Calculated properties

Compound, System, Theory, Remark, Result
zircon-type HfSiO₄, "platinum atom occupying a hafnium lattice site (Pt_{Hf}), with the pure elements as reservoirs", HSE, a hybrid suits this metal reservoir poorly; not checked against measurements, energy of formation for net charge -2 with the electron chemical potential at the VBM 19.81 eV; energy of formation for net charge -4 with the electron chemical potential at the VBM 31.19 eV
ScF₃(100) surface at its five-coordinated site, "ligand transfer F* + SiBr4 → Br* + SiFBr3, which hands Br to a top Sc atom (originally bonded to 5 F), 1.62 nm² cell", rev-vdW-DF2//r2SCAN+rVV10, r2SCAN+rVV10 missed its lab check on barriers; a more strongly bound state lies off this path, overall barrier including desorption (largest rise from any state to a later one) 0.26 eV